Q: What does r2SCAN give for Pd5Se2 (C2/c)?
A: The formation energy from the elements is -0.20 eV per atom.